Simulation summary

According to PBEsol, BaFCl [P4/nmm, #129] has a calculated Eg of 5.2 eV.
At the r²SCAN level, CoB [Pnma, #62] ([001]–[010] shear strain: +3%) shows an average DOS within approximately ±0.2 eV of the Fermi level of 0.198 states/eV per atom, an E(ε) − E(0) of 4.837 meV per atom and a shearing stress of 6.801 GPa.
According to r²SCAN, NaIrS2 [R-3m, #166] has a calculated minimum vertical band gap of 1.469 eV.
Experiment gives unstrained TiCo2Al (L2_1, Fm-3m) a saturation moment per atom of 0.175 μB. At the HSE06 level, Heusler TiCo2Al (uniaxial [110] strain of +2%) (remark: doubtful) shows a net magnetization of 0.3 μB/atom.
At the MACE-MPA-0 (machine-learned potential) level, Cu2GeS3 [Imm2, #44] (uniaxial [010] strain of -2.25%) shows an E(ε) − E(0) of 2.738 meV per atom and an applied uniaxial stress (σ > 0 for tension) of -2.079 GPa.
According to HSE06, SrCa3Pb2Sn2O12 [P1, #1] has a formation energy of -2.0 eV per atom.
At the PBEsol level, Y3Rh2Ag [P4/mmm, #123] (under biaxial strain of +1.5% in the (001) plane) shows a mean in-plane stress σ∥ (positive = tensile) of 1.691 GPa.
According to rVV10, V2TeSe3 [P-3m1, #164] has an elastic stiffness c13 of 20.02 GPa, an elastic stiffness c33 of 41.09 GPa, an elastic stiffness c44 of 13.40 GPa, a highest Γ-point phonon frequency of the simulation cell of 301.2 cm^-1, a largest on-site spin moment of 1.202 Bohr magnetons and a Poisson's ratio (Hill) of 0.252.
At the PBEsol level, LiSn2I5 [C2, #5] shows a static dielectric constant κ of 29.
At the sX-LDA level, WN2 [Fd-3m, #227] shows a calculated Eg of 1.0 eV.
According to PBEsol, Ca2Pd3In [R-3m, #166] has a bulk modulus K of 92 GPa.
According to WC, Ta2NbV3C3 [P3m1, #156] has a calculated Eg of 0.0 eV.